Computed values

When the (101) face of NbPd₂Al₃ (#123) (film 5.6 angstroms in thickness) is calculated with r2SCAN+SOC (remark: doubtful: it includes the strain energy of another functional's geometry), the surface energy per unit area is 1.84 J/m².
We ran HISS on the (100) face of Zn₂SnSiAs₄ (#121) (film 14.2 angstroms in thickness) (remark: doubtful: it includes the strain energy of another functional's geometry) and found that its surface energy per unit area is 0.92 J/m².